aluminum and chlorine co-doped monoclinic ZrO$_2$ (P21/c) with cation-site and anion-site dopant fractions of 3.12% and 1.56% respectively, σ = 0, single SQS configuration, Zr$_{31}$AlO$_{63}$Cl; r2SCAN+rVV10 (remark: not checked against measurements); arithmetic mean of the Voigt and Reuss bulk moduli 172 GPa; shear modulus G (VRH) 85 GPa
Sr/Ta co-substituted Pca2₁ ZrO$_2$ (Sr on 6.25% of cation sites, Ta on 12.5% of cation sites), σ = 0, single SQS configuration, Zr$_{26}$Ta$_4$Sr$_2$O$_{64}$; LDA (remark: not checked against measurements); arithmetic mean of the Voigt and Reuss bulk moduli 216 GPa; shear modulus G (VRH) 97 GPa